Computed values

We ran DFT (LDA) on a substitutional aluminum impurity at the magnesium site in intermetallic MgYZn [P31m] (1 out of 9) and found that its mean density of states in a window of roughly ±0.4 eV centred on E_F is 0.717 states/eV per atom. When the (100) surface of Cd2Zn3S3Se2 [Imm2] (4.0 Å film) is calculated with DFT-r2SCAN, the calculated energy gap is 2.64 eV. When a neutral Ni-on-Si antisite (next to 1 Ni, 3 Si and 3 Ti) in TiNiSi4 [C2/m] (36-atom cell, from the pure elements) is calculated with PET-OMat-S (machine-learned potential), the E_f is 0.30 eV. We ran DFT-PBEsol on the (110) anti-rutile Ti2N surface (6.9 Å slab) and found that its work function Φ is 3.62 eV. We ran DFT-r2SCAN on a (010)-oriented surface of GdScO3 (gadolinium scandium oxide) [P2_1/m] (7.7 Å slab) and found that its magnetic moment is 1.40 μB/atom. We ran PET-OMat-S (machine-learned potential) on the (100) intermetallic Hf2Co2Zn surface [Immm] (8.0 Å slab) and found that its surface energy is 1.84 J/m2. When a substitutional copper impurity at the silicon site in Ba3Ga4Si2 (barium gallium silicide) [C2/m] (1 out of 6) is calculated with DFT-PBEsol, the mean density of states in a window of roughly ±0.4 eV centred on E_F is 0.571 states/eV per atom. We ran GLLB-SC on MgAs2 (magnesium arsenide) [Pna2_1] and found that its electron effective mass m* is 0.49 m_0. When Y2Co3AlGe4 (yttrium cobalt aluminum germanide) [P-4m2] is calculated with DFT (LDA), the mean density of states in a window of roughly ±0.4 eV centred on E_F is 0.686 states/eV per atom and the largest local spin magnetic moment μ_spin is 0.000 μB. We ran HSEsol on neutral cobalt on the platinum site in intermetallic Fe3Co4Pt [I4/mmm] (calculated in a cell of 32 atoms) and found that its mean density of states in a window of roughly ±0.4 eV centred on E_F is 0.319 states/eV per atom, its spin polarization P close to the Fermi level is -30.54 %, its M_tot per cell is 70.51 μB and its largest local spin magnetic moment μ_spin is 3.402 μB. When the (001) surface of Ta4Nb [I4/m] (8.2 Å film) is calculated with DFT-HSE06 (remark: doubtful), the mean density of states in a window of roughly ±0.2 eV centred on E_F is 0.538 states/eV per atom. We ran r2SCAN+rVV10 on neutral antimony on the phosphorus site in GaAl2PSb2 [Cm] (30-atom cell, chemical potentials of the pure elements) (remark: doubtful: it includes the strain energy of another functional's geometry) and found that its E_f is 0.70 eV. When the (010) ordered In0.25Al0.75As0.25Sb0.75 surface [Cm] (4.3 Å slab) is calculated with HSEsol, the calculated energy gap is 2.08 eV. We ran DFT-HSE06 on a substitutional cobalt impurity at the copper site in intermetallic Ca2YCu2 [P4/mbm] (1 out of 12) and found that its mean density of states in a window of roughly ±0.4 eV centred on E_F is 0.579 states/eV per atom. We ran DFT-HSE06 on the (101) intermetallic Nb5WMn4 surface [P4/mmm] (12.0 Å slab) and found that its magnetic moment is 0.36 μB/atom. When a substitutional nitrogen impurity at the oxygen site in Ba2LaTaO6 (barium lanthanum tantalum oxide) [R-3] (1 out of 18) is calculated with DFT-HSE06, the a is 6.157 Å, the lattice parameter c is 14.86 Å, the ⟨d_NN⟩ at the dopant site is 2.081 Å and the relative change in volume per atom is 0.626 %. When the (100) intermetallic SrMg2Sn2 surface [P4/nmm] (9.5 Å slab) is calculated with DFT (LDA), the mean density of states in a window of roughly ±0.2 eV centred on E_F is 0.274 states/eV per atom. When the (110) intermetallic Ta5Nb4Ru surface [P4/mmm] (9.1 Å slab) is calculated with DFT-r2SCAN, the mean density of states in a window of roughly ±0.2 eV centred on E_F is 1.030 states/eV per atom. When the (001) intermetallic Fe2Pt surface [I4_1/amd] (11.3 Å slab) is calculated with DFT-PBEsol, the average nearest-neighbour interatomic distance is 2.542 Å, the film thickness (nucleus to nucleus) is 9.254 Å and the separation of the closest pair of atoms is 2.489 Å. When the (11-20) ordered Cd0.8Zn0.2S0.2Te0.8 surface [R3m] (4.4 Å slab) is calculated with DFT (LDA) (remark: doubtful: it includes the strain energy of another functional's geometry), the surface energy is 0.35 J/m2. When neutral copper on the nickel site in intermetallic TiNi4Cu [F-43m] (24-atom cell, chemical potentials of the pure elements) is calculated with DFT-r2SCAN, the E_f is 0.36 eV. When intermetallic AgSn4 [Ccce] is calculated with DFT-PBEsol, the mean density of states in a window of roughly ±0.4 eV centred on E_F is 0.422 states/eV per atom. We ran DFT-r2SCAN on a neutral C vacancy (site 2 of 2) in Ti3Ta3C4Si2 [P-3m1] (48-atom cell) and found that its mean outward relaxation of the nearest neighbours around the defect is 0.043 Å and its max. displacement of host atoms is 0.046 Å. We ran rVV10 on ScTe3 (scandium telluride) [Cmcm] and found that its calculated energy gap is 0.00 eV. When a substitutional arsenic impurity at the scandium site in wolframite-type ScTaO4 (1 out of 4) is calculated with DFT-r2SCAN, the substitution energy is 7.98 eV. We ran DFT-r2SCAN on a substitutional cadmium impurity at the tungsten site (site 2 of 2) in monoclinic WO3 [P2_1/c] (1 out of 8) and found that its a is 7.454 Å, its b-axis length is 7.835 Å, its lattice parameter c is 10.40 Å, its average nearest-neighbor distance at the 6-coordinate dopant site is 2.219 Å and its relative change in volume per atom is 2.530 %. We ran DFT-r2SCAN on the (100) intermetallic LuPb2 surface [I4/mmm] (11.5 Å slab) and found that its work function Φ is 3.53 eV. We ran DFT-HSE06 on neutral copper on the silicon site in Cu6InSi (copper indium silicide) [Pmm2] (calculated in a cell of 32 atoms) and found that its mean density of states in a window of roughly ±0.4 eV centred on E_F is 0.231 states/eV per atom. When a substitutional tin impurity at the vanadium site in NaCaVO4 (sodium calcium vanadium oxide) [Cmcm] (1 out of 4) is calculated with DFT-PBEsol, the substitution energy is 6.78 eV. When intermetallic Ba2MgAg2 [P4/mbm] is calculated with HISS, the mean density of states in a window of roughly ±0.4 eV centred on E_F is 0.608 states/eV per atom. When a substitutional silicon impurity at the arsenic site in Ga6N2P3As [P3m1] (1 out of 4) is calculated with r2SCAN+rVV10, the substitution energy is 1.13 eV. We ran MS1 on the (100) intermetallic YPdAuAg surface [I-4m2] (6.2 Å slab) (remark: doubtful: it includes the strain energy of another functional's geometry) and found that its surface energy is 1.20 J/m2.